Relaxed structures from a DFT study of Mg on Al's site at the Sb core of the 30° Shockley partial in AlSb (F-43m)

They can include metastable forms and reference structures, such as a clean host or a free molecule. Learned potentials proposed many of the starting structures, and made any amorphous part.

The defect in the dipole's cell (Al287MgSb288, charge -3), relaxed in r2SCAN:
576
Lattice="23.3494 -21.4254 1.0394 22.1577 21.4254 -0.9375 0 0 17.4789" pbc="T T T"
Sb 13.609 10.235 -0.403
Al 16.149 11.121 -0.265
Al 31.301 11.157 -0.326
Sb 18.732 6.678 -0.218
Sb 26.315 6.674 -0.179
Al 21.258 7.561 -0.18
Al 28.829 7.563 -0.237
Sb 21.232 10.235 -0.191
Sb 28.797 10.232 -0.238
Al 23.756 11.125 -0.183
Sb 16.178 13.805 -0.234
Al 18.717 14.692 -0.154
Al 26.281 14.694 -0.17
Al 26.387 4.002 -0.121
Sb 23.76 13.796 -0.14
Sb 18.779 17.368 -0.059
Sb 26.31 17.358 -0.084
Al 24.026 0.437 0.032
Al 21.317 18.277 -0.027
Al 14.139 -3.166 0.257
Al 29.266 -3.118 0.251
Sb 31.911 -7.562 0.42
Sb 34.463 -3.908 0.415
Al 11.701 -6.88 0.475
Al 34.443 -6.614 0.522
Sb 11.721 -4.266 0.467
Sb 9.141 -7.619 0.652
Al 6.66 -3.133 0.768
Al 37.025 -3.065 0.912
Sb 6.768 -0.498 1.044
Al 4.328 0.432 1.066
Sb 44.839 -0.467 1.184
Al 42.361 0.448 1.242
Sb 37.192 -0.405 1.371
Sb 4.641 3.11 1.351
Al 7.235 3.957 1.487
Sb 7.249 6.66 1.515
Al 37.579 4.08 1.625
Sb 37.623 6.74 1.669
Al 9.797 7.531 1.699
Sb 12.442 3.039 1.832
Sb 35.07 3.261 1.812
Al 32.589 7.624 1.805
Sb 32.574 10.279 1.83
Al 12.343 11.167 1.756
Sb 10.511 -0.693 1.874
Al 14.954 3.984 1.939
Sb 14.914 6.672 1.862
Sb 30.096 6.681 1.94
Sb 17.431 10.242 1.933
Al 30.157 4.007 2.005
Sb 22.532 6.675 2.013
Al 17.444 7.561 1.953
Al 25.052 7.565 2.006
Sb 25.022 10.237 1.998
Al 19.963 11.128 1.992
Al 27.542 11.134 1.955
Sb 19.978 13.805 2.034
Sb 27.542 13.801 1.995
Sb 32.739 -0.451 2.118
Sb 20.083 3.115 2.057
Sb 27.653 3.109 2.069
Al 22.599 4.002 2.074
Al 22.507 14.699 2.054
Sb 22.555 17.373 2.147
Al 25.083 18.287 2.124
Sb 17.778 -0.455 2.234
Sb 25.304 -0.458 2.224
Al 12.875 0.382 2.156
Al 20.264 0.444 2.215
Al 27.812 0.437 2.183
Sb 20.391 -18.297 2.403
Al 22.918 -17.395 2.374
Sb 22.993 -14.717 2.449
Al 22.993 -6.69 2.448
Sb 22.931 -4.016 2.372
Al 17.885 -3.127 2.375
Al 25.45 -3.129 2.379
Al 17.977 -13.805 2.51
Al 25.527 -13.829 2.467
Sb 17.98 -11.136 2.535
Sb 25.549 -11.148 2.487
Al 28.084 -10.265 2.54
Al 20.498 -10.249 2.486
Sb 20.474 -7.576 2.464
Sb 28.073 -7.584 2.501
Al 15.433 -6.708 2.523
Sb 15.393 -4.039 2.452
Sb 30.563 -4.011 2.477
Al 33.089 -3.076 2.531
Al 30.606 -6.69 2.58
Al 10.451 -3.261 2.583
Al 35.053 0.721 2.619
Sb 33.168 -11.188 2.685
Al 12.953 -10.313 2.658
Sb 12.95 -7.67 2.67
Sb 35.715 -7.557 2.738
Al 7.894 -6.697 2.857
Sb 7.903 -4.04 2.93
Al 38.264 -6.703 2.98
Sb 38.321 -4.023 3.073
Al 40.885 -3.147 3.178
Sb 3.036 -0.457 3.231
Mg 8.33 0.314 3.341
Al 0.562 0.451 3.296
Sb 41.136 -0.477 3.417
Al 38.645 0.395 3.516
Sb 8.549 3.098 3.667
Sb 38.8 3.096 3.757
Al 11.082 3.935 3.949
Sb 11.101 6.64 3.91
Al 36.368 7.631 3.872
Al 33.869 4.188 4.007
Sb 33.831 6.826 3.999
Al 13.621 7.568 4.022
Sb 13.622 10.263 3.967
Al 31.314 11.154 4.035
Al 28.834 7.576 4.129
Sb 28.802 10.244 4.129
Al 16.158 11.143 4.107
Sb 16.179 13.826 4.141
Sb 16.267 3.112 4.164
Sb 31.427 3.112 4.177
Al 18.788 4.001 4.223
Al 26.383 4.001 4.247
Sb 18.73 6.678 4.153
Sb 26.321 6.675 4.189
Al 21.255 7.561 4.192
Sb 21.234 10.236 4.179
Al 23.758 11.128 4.186
Sb 23.765 13.8 4.227
Al 18.72 14.703 4.223
Al 26.286 14.702 4.192
Al 31.522 0.416 4.328
Sb 23.873 3.109 4.272
Sb 18.776 17.378 4.326
Sb 26.325 17.367 4.276
Sb 14.006 -0.47 4.443
Sb 21.519 -0.451 4.42
Sb 29.025 -0.459 4.409
Al 16.48 0.442 4.388
Al 24.025 0.437 4.396
Al 21.317 18.283 4.352
Sb 24.165 -18.295 4.548
Al 21.651 -3.123 4.545
Al 19.144 -17.403 4.606
Al 26.719 -17.407 4.569
Sb 26.789 -14.722 4.648
Al 21.738 -13.827 4.642
Sb 24.264 -7.583 4.641
Al 19.203 -6.684 4.647
Sb 19.142 -4.012 4.576
Sb 26.733 -4.023 4.586
Al 14.11 -3.141 4.621
Al 29.257 -3.122 4.628
Sb 19.218 -14.723 4.678
Al 29.339 -13.847 4.728
Sb 29.363 -11.155 4.735
Sb 21.756 -11.149 4.667
Al 24.281 -10.261 4.668
Al 16.719 -10.242 4.728
Sb 16.691 -7.575 4.713
Al 26.791 -6.698 4.671
Sb 14.209 -11.138 4.844
Al 31.904 -10.263 4.848
Sb 31.917 -7.563 4.788
Al 11.671 -6.744 4.835
Sb 11.643 -4.097 4.813
Sb 34.48 -3.909 4.78
Al 34.45 -6.617 4.889
Sb 9.15 -7.614 5.008
Al 6.67 -3.099 5.173
Al 35.109 0.721 5.234
Al 37.062 -3.102 5.262
Sb 6.675 -0.457 5.429
Al 4.257 0.457 5.451
Sb 44.824 -0.46 5.587
Sb 37.415 -0.476 5.724
Al 42.327 0.442 5.652
Sb 4.634 3.128 5.707
Al 7.23 3.991 5.788
Sb 7.246 6.683 5.89
Al 37.605 4.082 5.958
Sb 37.633 6.741 6.024
Sb 35.114 3.237 6.134
Al 9.801 7.537 6.061
Al 12.344 11.17 6.129
Sb 10.227 -0.583 6.186
Sb 12.427 3.059 6.191
Sb 14.91 6.674 6.232
Al 32.584 7.649 6.21
Sb 32.57 10.305 6.218
Al 14.942 3.986 6.316
Al 30.149 4.019 6.341
Sb 30.093 6.694 6.309
Al 17.441 7.561 6.324
Sb 17.433 10.242 6.301
Al 27.54 11.132 6.325
Sb 20.076 3.114 6.43
Sb 27.647 3.113 6.437
Al 22.595 3.998 6.447
Sb 22.53 6.673 6.384
Al 25.05 7.563 6.374
Sb 25.021 10.235 6.367
Al 19.966 11.127 6.362
Sb 19.987 13.803 6.401
Sb 27.536 13.798 6.361
Al 22.517 14.7 6.422
Sb 32.957 -0.392 6.472
Sb 22.573 17.374 6.515
Al 25.103 18.289 6.486
Sb 25.277 -0.461 6.602
Sb 17.718 -0.446 6.613
Al 12.623 0.387 6.572
Al 20.224 0.442 6.585
Al 27.772 0.44 6.577
Al 22.914 -17.398 6.743
Sb 22.927 -4.018 6.742
Al 17.857 -3.118 6.749
Al 25.444 -3.131 6.75
Sb 20.384 -18.301 6.777
Sb 22.994 -14.719 6.819
Al 25.529 -13.83 6.833
Sb 20.473 -7.576 6.831
Al 22.991 -6.691 6.817
Sb 15.357 -4.014 6.828
Sb 30.59 -3.99 6.842
Al 17.983 -13.801 6.874
Sb 17.983 -11.132 6.901
Sb 25.554 -11.148 6.855
Al 28.089 -10.258 6.906
Al 20.5 -10.248 6.854
Sb 28.085 -7.575 6.869
Al 15.414 -6.682 6.897
Al 30.62 -6.676 6.947
Al 33.121 -3.042 6.888
Al 12.931 -10.239 7.033
Sb 12.904 -7.573 7.044
Al 10.369 -3.093 6.971
Sb 33.169 -11.184 7.058
Sb 35.712 -7.555 7.113
Al 7.893 -6.726 7.214
Sb 7.905 -4.08 7.288
Al 38.259 -6.698 7.363
Sb 38.304 -4.016 7.471
Al 8.154 0.391 7.517
Al 40.865 -3.136 7.559
Sb 3.051 -0.456 7.636
Al 0.582 0.456 7.686
Sb 41.045 -0.458 7.83
Al 38.545 0.472 7.968
Sb 8.481 3.059 7.992
Sb 38.784 3.146 8.138
Al 36.368 7.617 8.224
Al 11.059 3.893 8.31
Al 33.867 4.063 8.348
Sb 11.07 6.608 8.281
Sb 13.612 10.243 8.338
Sb 33.856 6.732 8.353
Al 13.601 7.541 8.393
Al 31.307 11.18 8.413
Sb 16.254 3.11 8.535
Sb 31.391 3.138 8.533
Sb 18.726 6.676 8.525
Al 28.831 7.576 8.502
Sb 28.803 10.248 8.5
Al 16.152 11.126 8.476
Sb 16.182 13.809 8.507
Al 31.604 0.474 8.613
Sb 23.875 3.11 8.642
Al 18.779 3.997 8.595
Al 26.386 4.006 8.618
Sb 26.317 6.679 8.56
Al 21.254 7.562 8.562
Sb 21.235 10.238 8.55
Al 23.761 11.133 8.557
Sb 23.774 13.807 8.599
Al 18.722 14.695 8.588
Al 26.299 14.711 8.565
Sb 29.099 -0.45 8.74
Sb 18.786 17.37 8.684
Sb 26.343 17.383 8.651
Al 21.327 18.277 8.714
Sb 13.881 -0.457 8.825
Sb 21.506 -0.455 8.777
Al 16.39 0.438 8.771
Al 24.008 0.437 8.768
Sb 24.171 -18.29 8.916
Al 26.722 -17.398 8.927
Sb 19.133 -4.016 8.936
Al 21.643 -3.126 8.911
Al 19.146 -17.396 8.981
Sb 19.218 -14.717 9.046
Sb 26.789 -14.715 9.021
Al 21.74 -13.826 9.011
Sb 21.761 -11.148 9.034
Al 24.286 -10.259 9.036
Sb 24.27 -7.582 9.007
Al 19.197 -6.687 9.011
Al 26.797 -6.695 9.038
Sb 26.743 -4.017 8.95
Al 14.069 -3.12 9.006
Al 29.27 -3.118 8.989
Al 29.333 -13.829 9.095
Sb 29.361 -11.142 9.107
Al 16.713 -10.248 9.091
Sb 16.685 -7.579 9.071
Sb 14.2 -11.143 9.187
Al 31.904 -10.259 9.218
Sb 31.913 -7.561 9.161
Al 11.629 -6.638 9.229
Sb 11.562 -3.962 9.217
Sb 34.463 -3.909 9.155
Al 34.445 -6.615 9.263
Sb 9.139 -7.591 9.388
Al 6.716 -3.141 9.518
Al 37.024 -3.066 9.653
Sb 6.903 -0.469 9.72
Al 4.407 0.446 9.79
Sb 44.841 -0.468 9.948
Al 42.362 0.449 9.996
Sb 37.186 -0.406 10.111
Sb 4.63 3.126 10.073
Al 7.2 3.993 10.153
Sb 7.245 6.684 10.246
Al 37.58 4.078 10.357
Sb 37.625 6.738 10.391
Al 9.798 7.534 10.435
Sb 35.07 3.261 10.549
Al 32.591 7.632 10.541
Al 12.343 11.165 10.498
Sb 12.398 3.036 10.563
Sb 14.899 6.657 10.606
Sb 32.573 10.288 10.566
Al 14.926 3.966 10.688
Al 30.159 4.011 10.741
Sb 30.098 6.686 10.677
Al 17.432 7.553 10.695
Al 25.049 7.564 10.745
Sb 17.428 10.236 10.673
Sb 25.021 10.237 10.738
Al 19.961 11.126 10.732
Al 27.54 11.134 10.696
Sb 27.538 13.802 10.738
Sb 20.075 3.112 10.797
Sb 27.655 3.111 10.805
Al 22.593 3.998 10.814
Sb 22.529 6.673 10.753
Sb 19.984 13.805 10.773
Al 22.516 14.703 10.792
Sb 25.309 -0.459 10.947
Sb 32.737 -0.453 10.856
Al 20.222 0.439 10.938
Al 27.815 0.438 10.914
Sb 22.573 17.378 10.887
Al 25.108 18.29 10.861
Sb 17.72 -0.453 10.952
Al 12.58 0.375 11.033
Sb 20.395 -18.297 11.144
Al 22.922 -17.395 11.112
Sb 22.932 -4.018 11.102
Al 17.853 -3.124 11.11
Al 25.451 -3.13 11.113
Sb 22.995 -14.717 11.19
Al 17.979 -13.806 11.244
Al 25.527 -13.828 11.205
Sb 25.551 -11.148 11.228
Al 20.5 -10.251 11.219
Sb 20.476 -7.579 11.192
Sb 28.074 -7.583 11.242
Al 22.994 -6.692 11.182
Sb 15.353 -4.024 11.184
Sb 30.564 -4.012 11.217
Sb 17.983 -11.137 11.263
Al 28.084 -10.262 11.281
Al 15.415 -6.69 11.258
Al 30.607 -6.691 11.321
Al 33.089 -3.077 11.27
Sb 33.168 -11.186 11.428
Al 12.932 -10.25 11.375
Sb 12.905 -7.586 11.375
Al 35.048 0.722 11.357
Sb 35.715 -7.559 11.48
Al 10.396 -3.104 11.516
Al 7.895 -6.719 11.601
Al 38.264 -6.705 11.721
Sb 7.91 -4.066 11.685
Sb 38.32 -4.024 11.813
Al 40.884 -3.148 11.916
Al 8.125 0.432 11.94
Sb 3.112 -0.452 11.964
Al 0.612 0.448 12.035
Sb 41.124 -0.478 12.158
Sb 10.485 -0.59 12.294
Al 38.635 0.397 12.256
Sb 8.454 3.094 12.358
Sb 38.799 3.098 12.493
Al 36.368 7.624 12.586
Al 11.046 3.885 12.682
Al 33.868 4.187 12.744
Sb 11.066 6.601 12.655
Sb 33.83 6.825 12.734
Sb 13.61 10.239 12.709
Al 13.597 7.536 12.765
Al 16.147 11.129 12.847
Al 31.314 11.14 12.778
Sb 16.262 3.093 12.903
Sb 31.426 3.111 12.913
Sb 18.725 6.673 12.893
Sb 26.321 6.672 12.926
Al 21.252 7.56 12.931
Al 28.834 7.572 12.868
Sb 21.233 10.235 12.918
Sb 28.8 10.239 12.868
Al 23.758 11.13 12.926
Sb 16.174 13.815 12.88
Al 26.293 14.705 12.939
Sb 23.876 3.107 13.007
Al 18.782 3.996 12.963
Al 26.384 3.999 12.984
Sb 23.769 13.804 12.968
Al 18.716 14.697 12.961
Sb 26.333 17.377 13.029
Sb 21.534 -0.455 13.12
Sb 29.022 -0.459 13.144
Al 24.035 0.436 13.117
Al 31.519 0.415 13.064
Sb 18.775 17.374 13.063
Al 21.317 18.281 13.085
Sb 14.018 -0.482 13.201
Al 16.498 0.424 13.157
Sb 24.171 -18.295 13.288
Al 19.145 -17.402 13.345
Al 26.721 -17.406 13.307
Sb 19.145 -4.019 13.292
Sb 26.732 -4.023 13.323
Al 21.653 -3.126 13.272
Sb 19.217 -14.722 13.414
Sb 26.789 -14.722 13.39
Al 21.738 -13.827 13.381
Sb 21.755 -11.149 13.404
Al 24.281 -10.261 13.408
Sb 16.696 -7.585 13.429
Sb 24.263 -7.584 13.378
Al 19.206 -6.69 13.373
Al 26.79 -6.698 13.411
Al 14.108 -3.151 13.391
Al 29.256 -3.122 13.366
Al 29.335 -13.845 13.467
Sb 29.362 -11.153 13.478
Sb 14.21 -11.146 13.534
Al 16.721 -10.25 13.455
Sb 31.915 -7.564 13.53
Sb 34.478 -3.91 13.52
Al 31.903 -10.264 13.59
Al 11.678 -6.776 13.62
Al 34.449 -6.618 13.629
Sb 11.647 -4.136 13.623
Sb 9.151 -7.632 13.755
Al 6.697 -3.131 13.898
Al 37.06 -3.102 14.001
Al 35.102 0.723 13.972
Sb 6.818 -0.452 14.092
Al 4.343 0.448 14.191
Sb 44.828 -0.46 14.304
Al 42.329 0.445 14.381
Sb 37.407 -0.474 14.464
Sb 4.622 3.124 14.456
Al 7.196 3.985 14.551
Sb 7.243 6.675 14.627
Al 37.603 4.084 14.692
Sb 37.63 6.743 14.751
Al 9.796 7.527 14.811
Sb 12.392 3.008 14.929
Sb 35.112 3.238 14.873
Al 32.582 7.633 14.95
Al 12.341 11.164 14.868
Sb 14.894 6.642 14.974
Sb 30.09 6.685 15.048
Sb 17.424 10.228 15.04
Sb 32.571 10.286 14.958
Al 14.928 3.946 15.052
Al 30.148 4.011 15.08
Sb 22.533 6.673 15.121
Al 17.428 7.545 15.063
Al 25.052 7.56 15.111
Sb 25.017 10.23 15.106
Al 19.958 11.118 15.1
Al 27.536 11.119 15.065
Sb 19.98 13.795 15.139
Sb 27.526 13.783 15.109
Sb 32.951 -0.392 15.211
Sb 20.089 3.113 15.163
Sb 27.645 3.109 15.175
Al 22.603 4 15.183
Al 22.509 14.695 15.162
Al 25.089 18.283 15.234
Sb 17.829 -0.465 15.315
Sb 25.275 -0.462 15.334
Al 20.302 0.444 15.304
Al 27.771 0.436 15.313
Sb 22.561 17.369 15.251
Al 12.658 0.347 15.365
Sb 20.387 -18.299 15.517
Al 22.919 -17.399 15.486
Sb 22.927 -4.018 15.474
Al 17.892 -3.136 15.48
Al 25.444 -3.131 15.486
Sb 22.993 -14.719 15.559
Al 17.981 -13.803 15.61
Al 25.528 -13.832 15.577
Sb 17.982 -11.135 15.634
Sb 25.552 -11.149 15.597
Al 20.498 -10.249 15.59
Sb 20.472 -7.577 15.564
Sb 28.082 -7.577 15.61
Al 15.442 -6.719 15.629
Al 22.99 -6.691 15.554
Sb 15.4 -4.053 15.554
Sb 30.587 -3.99 15.582
Al 33.118 -3.042 15.628
Al 28.087 -10.261 15.65
Al 30.617 -6.675 15.687
Sb 33.166 -11.193 15.8
Al 12.956 -10.329 15.751
Sb 12.962 -7.691 15.75
Sb 35.71 -7.56 15.852
Al 10.411 -3.323 15.865
Al 7.885 -6.759 15.957
Sb 7.88 -4.113 16.047
Al 38.256 -6.701 16.1
Sb 38.302 -4.018 16.208
Al 40.863 -3.136 16.294
Sb 3.058 -0.461 16.342
Sb 10.406 -0.709 16.434
Al 7.986 0.404 16.363
Al 0.587 0.454 16.394
Sb 41.043 -0.457 16.558
Al 38.543 0.478 16.703
Sb 8.464 3.057 16.745
Sb 38.78 3.154 16.877
Sb 11.067 6.587 17.026
Al 36.374 7.592 16.967
Al 11.064 3.866 17.065
Al 33.864 4.057 17.089
Sb 33.856 6.725 17.095
Al 13.597 7.532 17.132
Sb 16.278 3.104 17.268
Sb 31.388 3.134 17.274
Al 18.795 4.003 17.328
Al 31.599 0.472 17.355
Sb 23.877 3.108 17.381
Sb 14.143 -0.492 17.486
Sb 21.531 -0.455 17.523
Sb 29.091 -0.451 17.483
Al 16.586 0.441 17.475
Sb 24.173 -18.293 17.66
Al 19.144 -17.394 17.719
Al 26.726 -17.406 17.695
Sb 24.264 -7.58 17.747
Sb 19.153 -4.023 17.677
Sb 26.738 -4.016 17.691
Al 21.658 -3.127 17.651
Sb 19.213 -14.714 17.787
Sb 26.789 -14.722 17.762
Al 21.736 -13.824 17.751
Al 29.336 -13.845 17.846
Sb 29.361 -11.154 17.848
Sb 21.755 -11.145 17.775
Al 16.719 -10.263 17.833
Al 24.282 -10.258 17.777
Sb 16.701 -7.595 17.815
Al 19.208 -6.694 17.753
Al 26.793 -6.694 17.778
Sb 14.213 -11.177 17.932
Al 31.901 -10.261 17.958
